DFT results

formula; symmetry; theory; remark; energy relative to competing phases [meV atom⁻¹]
Ir1 Ru1 Te4; P2_1/c, monoclinic; r2SCAN meta-GGA; with spin-orbit coupling; 53